First-principles data

bare ruthenium(0001), reaction Si(OH)(OtBu)3 → C12H27O4Si* + H* (by O-H scission; Si(OH)(OtBu)3 = tris(tert-butoxy)(hydroxy)silane) at a full inhibitor layer of aniline (bound by aniline → C6H6N* + ½ H2; 1.9 per nm²), 1.57 nm² periodic slab model; r2SCAN+rVV10; reacting O-H distance at the transition state 1.40 Å; reacting H-Ru distance at the transition state 2.14 Å; reacting O-Ru distance at the transition state 2.39 Å